Simulation summary

HSE06 on r2SCAN geometries run on amorphous InGaZnO4 of low density (5.24 g/cm³), O atom (bonded to 1 Ga and 2 Zn at 1.83 to 1.95 Å), defect-free, quenched sample 8 (remark: such values missed their lab check; a learned potential made the glass) finished: nuclear quadrupole coupling constant C_Q of ¹⁷O = 5.89 MHz